Simulation summary

* SnGeO2, sheet: DFT (PBEsol) (remark: doubtful: the cell and its end members may not have kept one structure) mixing enthalpy ΔH_mix with respect to SnO and GeO in the same 2D structure -7.259 meV/atom